transition-state theory on HSE06-D3(BJ)//r2SCAN+rVV10 gives the reaction O-H* + hexyne → O-(hexyne·H)* (hexyne = 3-hexyne) on methylated amorphous SiO2 (a model of SiOCH), with 2.8 Si-CH3 and 1.4 OH per nm² (1.45 nm² cell, gas at 10 Pa) (remark: r2SCAN+rVV10 missed its lab check on sticking probabilities; one patch of a glass that a learned potential made; the slab may have a lower form) a log10 of the net rate per site in s⁻¹ at 150 °C, ignoring competing reactions of -16.2, a log10 of the net rate per site in s⁻¹ at 250 °C, ignoring competing reactions of -13.3, a log10 of the net rate per site in s⁻¹ at 350 °C, ignoring competing reactions of -11.3 and a log10 of the net rate per site in s⁻¹ at 450 °C, ignoring competing reactions of -9.8.
transition-state theory on optB88-vdW//r2SCAN+rVV10 gives the reaction [C5H7O2]* + Mo(C6H6)2 → [C5H7O2]Mo(C6H6)* + C6H6 at a full inhibitor layer of acetylacetone (enol) (bound by Hacac + OH* → C5H7O2* + H2O; 3.6 per nm²), less one molecule per cell, on amorphous Al2O3 with 7.2 OH/nm² (1.11 nm² cell, gas at 10 Pa) (remark: not checked against measurements; a lower path may exist; a structure isn't fully relaxed; an unconfirmed saddle; one patch of a glass that a learned potential made; the slab has a lower form; with estimated vibrations) a log10 of the net rate per site in s⁻¹ at 150 °C, ignoring competing reactions of -16.7, a log10 of the net rate per site in s⁻¹ at 250 °C, ignoring competing reactions of -13.3 and a log10 of the net rate per site in s⁻¹ at 350 °C, ignoring competing reactions of -11.0.
transition-state theory on r2SCAN+rVV10 predicts that the reaction Ta(NMe2)5 → C10H29N5Ta* + H* (by C-H scission; Ta(NMe2)5 = pentakis(dimethylamido)tantalum) at a full inhibitor layer of (dimethylamino)trimethylsilane (bound by SiMe3(NMe2) → SiC5H14N* + ½ H2; 1.9 per nm²), less one molecule per cell, on bare ruthenium(0001) (1.57 nm² cell, gas at 10 Pa) (remark: not checked against measurements; assumes that the H is carried off; with estimated vibrations) has a log10 of the net rate per site in s⁻¹ at 150 °C, ignoring competing reactions of 2.3, a log10 of the net rate per site in s⁻¹ at 250 °C, ignoring competing reactions of 1.2 and a log10 of the net rate per site in s⁻¹ at 350 °C, ignoring competing reactions of 0.0.
transition-state theory on ωB97M-V//r2SCAN+rVV10 predicts that the reaction C2H5O* + H* → EtOH at a full inhibitor layer of ethanol (bound by EtOH + OH* → C2H5O* + H2O; 5.9 per nm²) on amorphous HfO2 with 6.7 OH/nm² (1.19 nm² cell) (remark: r2SCAN+rVV10 missed its lab check on layers' densities and losses; one patch of a glass that a learned potential made; the loss may only thin the layer) has a log10 of the net rate per site in s⁻¹ at 150 °C, ignoring competing reactions of 5.7, a log10 of the net rate per site in s⁻¹ at 250 °C, ignoring competing reactions of 7.9, a log10 of the net rate per site in s⁻¹ at 350 °C, ignoring competing reactions of 9.1 and a log10 of the net rate per site in s⁻¹ at 450 °C, ignoring competing reactions of 9.8.